First-principles data

compound & space group & system & theory & remark & result & measured \\
\hline
Ta3Ru & Fm-3m & Ag substituting for Ru, 1 in 8 & PBEsol & doubtful & energy of substitution 2.28 eV & - \\
CuAg3Ge4P4S4 & R3m & - & HSE06 & doubtful & calculated bandgap energy 0.47 eV & - \\
Y$_{6}$TaNbO$_{14}$ & C2/m & neutral V$_{O}$ defect (site 2 of 5), simulation box of 44 atoms & DD-PBE0 & - & calculated widest band gap in the vicinity of the Fermi level 2.753 eV; calculated ε(lowest unoccupied) − ε(highest occupied) 2.546 eV & - \\
BaSrTa$_{2}$N$_{2}$O$_{4}$ & Cm & - & r²SCAN & - & m$_{e}$* 0.48 mₑ & - \\
NaScAsPO$_{7}$ & P1 & - & BEEF-vdW & doubtful & reciprocal of the direction-averaged inverse hole effective mass 3.341 mₑ & - \\
Na$_{3}$Ba$_{3}$AsSb$_{2}$ (10$\bar{1}$0) surface & P$\bar{6}$2m & thickness t = 21.6 Å & BEEF-vdW & doubtful: it includes the strain energy of another functional's geometry & surface energy σ 0.59 J/m² & - \\
MgIr4Zn2Ga & P4/mmm & neutral Ga-on-Zn antisite (site 2 of 2), 32-atom cell & HSE06 & - & D(E) averaged from about 0.4 eV below to about 0.4 eV above E$_{F}$ 0.257 states/eV per atom & - \\
Y$_{6}$C$_{2}$NTe$_{3}$ (010) surface & C2/m & thickness t = 5.6 Å & PBEsol & - & D(E) averaged from about 0.2 eV below to about 0.2 eV above E$_{F}$ 0.622 states/eV per atom & - \\
ordered Ta$_{0.75}$Nb$_{0.25}$Co$_{3}$ & Im$\bar{3}$m & - & PBEsol & - & D(E) averaged from about 0.4 eV below to about 0.4 eV above E$_{F}$ 1.087 states/eV per atom; E$_{mix}$ (ref. TaCo$_{3}$ and NbCo$_{3}$, both Pm$\bar{3}$m) 0.132 meV atom⁻¹ & - \\
Ca$_{2}$Ir$_{2}$GaSi & P4mm & neutral Si$_{Ga}$ defect, simulation box of 24 atoms & OFR2 & - & D(E) averaged from about 0.4 eV below to about 0.4 eV above E$_{F}$ 0.422 states/eV per atom & - \\
ordered In$_{0.25}$Al$_{0.75}$P & P$\bar{4}$m2 & neutral In$_{Al}$ defect (site 1 of 4), pure-element reservoirs, 32-atom supercell & HSE06 & - & E$_{form}$ 0.87 eV & - \\
YPd$_{4}$P$_{2}$ & P4$_{2}$/mnm & neutral V$_{Y}$ defect, simulation box of 28 atoms & r²SCAN & - & mean outward NN displacement Δr around the defect -0.013 angstrom; displacement d$_{max}$ of the most displaced host atom 0.120 angstrom & - \\
Sr2Ag2NiO2Se2 & I4/mmm & (100) surface, 5.9 Å film & PBEsol & doubtful: the cell's symmetry or starting geometry may have kept it from a lower structure & surface energy σ 0.96 J/m² & - \\
Ca$_{2}$Au$_{8}$Sn & P$\bar{1}$ & neutral V$_{Au}$ defect (next to 4 Au and 2 Sn), pure-element reservoirs, 33-atom supercell & PBEsol & - & E$_{form}$ 1.17 eV & - \\
Mg$_{12}$PSe$_{11}$ & R3m & - & r²SCAN & - & lattice parameter a 8.388 angstrom; c lattice constant 31.04 angstrom & - \\
RuCu$_{3}$Al$_{4}$ & P4/mmm & In$_{Al}$ defect, 1 out of 16 & rev-vdW-DF2 & - & D(E) averaged from about 0.4 eV below to about 0.4 eV above E$_{F}$ 0.342 states/eV per atom & - \\
L21 Ni$_{2}$CuSb (110) surface & - & thickness t = 8.3 Å & MS-B86bl & doubtful: it includes the strain energy of another functional's geometry & surface energy σ 1.05 J/m² & - \\
Sr$_{2}$ZnO$_{2}$I$_{2}$ & - & N$_{O}$ defect in a sheet, 1 out of 8 & r²SCAN & - & electron affinity χ 5.01 eV & - \\
NbVB$_{2}$ & I4$_{1}$md & - & LDA & - & D(E) averaged from about 0.4 eV below to about 0.4 eV above E$_{F}$ 0.333 states/eV per atom & - \\
NbMo$_{2}$WIr$_{8}$Al$_{4}$ & I4/mmm & - & r²SCAN & - & calculated bandgap energy 0.00 eV & - \\
MgCu$_{2}$Zn$_{4}$ (0001) surface & R$\bar{3}$m & thickness t = 6.2 Å & HSE06 & - & work function φ 4.13 eV & - \\
MgSc5N6 & C2/m & - & r²SCAN & - & mean atomic volume 11.3 Å³ per atom & - \\
ordered Sc$_{0.5}$Ga$_{0.5}$N (10$\bar{1}$0) surface & R$\bar{3}$m & thickness t = 5.4 Å & rVV10 & doubtful: it includes the strain energy of another functional's geometry & surface energy σ 1.60 J/m² & - \\
alpha-Rb$_{2}$Te (010) surface & Pnma & thickness t = 11.0 Å & WC & - & electron affinity χ 1.06 eV & Rb2Te (phase not stated): electron affinity 0.5 eV \\